DFT results

Formula & Symmetry & Functional & Spin polarisation of the current [%] & Lowest plasma frequency of any direction [eV] & Highest plasma frequency of any direction [eV] & Resistivity times mean free path [10⁻¹⁶ Ω m²] & Resistivity times mean free path, along the best axis [10⁻¹⁶ Ω m²] & Resistivity times mean free path, along the worst axis [10⁻¹⁶ Ω m²] \\
\hline
MnPdAs & P-62m & r2SCAN meta-GGA & 76 & 3.00 & 4.02 & 23.5 & 16.6 & 29.7 \\